methylated a-SiO2 slab modeling SiOCH, bearing 2.8 Si-CH3 groups and 1.4 OH groups per nm², reaction O-H* + SiMe3(OMe) → O-SiMe3* + MeOH (SiMe3(OMe) = methoxytrimethylsilane), cell footprint 1.45 nm², gas pressure set to 10 Pa by transition-state theory on HSE06-D3(BJ)//r²SCAN+rVV10 (remark: not checked against measurements; one patch of a glass that a learned potential made; the slab may have a lower form) => Arrhenius activation energy of desorption of the gaseous product (250 °C) 0.31 eV, log10 of the rate constant of desorption of the gaseous product in s⁻¹ (250 °C) 12.9
Si2N2O in Cmc21, Zn on Si's site, charge 0, spin 1, about C1 symmetry, nucleus: N with 2 Si at 1.66 to 1.67 Å and 1 Zn at 1.92 Å, 3.03 Å from the atom with the most spin by HSE06 => isotropic ¹⁴N hyperfine coupling a 6.63 MHz, axial ¹⁴N hyperfine coupling b (A∥ = a + 2b) 1.65 MHz, quadrupole coupling eQVzz/h of ¹⁴N -1.86 MHz, field-gradient asymmetry η 0.15, net spin on the atom (in its Voronoi cell) 0.062 electrons, net s spin on the atom (in its PAW sphere) 0.005 electrons
H/Si(100)-(2×1) (1 H per dimer atom) vs a-SiO2 (OH density 4.1 nm⁻²), initial uptake of Si2Cl6 after the inhibitor (dimethylamino)trimethylsilane (100 Pa; a layer with a one-molecule gap in each cell wherever it stays), at 10 Pa precursor by transition-state theory on ωB97M-V//r²SCAN+rVV10 (no better than guessing on published processes) (remark: r2SCAN+rVV10 missed its lab check on sticking probabilities; first steps on ideal surfaces, not a film's selectivity; one patch of a glass that a learned potential made; the limits are for a further step that takes 1 s or no time; the slab has a lower form; this approach missed its lab check on selectivity) => lower limit of log10 of the uptake rate on H-terminated Si over that on SiO2 (250 °C) -6.9, upper limit of log10 of the uptake rate on H-terminated Si over that on SiO2 (250 °C) -3.6
GeO2 on Ge(111), O atom (bonded to 2 Ge at 1.74 to 1.75 Å with an angle of 129°; 4.6 Å into the amorphous GeO2 from the interface) in a stack by r²SCAN ΔSCF on HSE06 geometries (remark: atoms' shifts narrowly missed their lab check; one small model of the interface) => core-level O 1s binding-energy shift (relative to the mean line inside the amorphous GeO2) -0.01 eV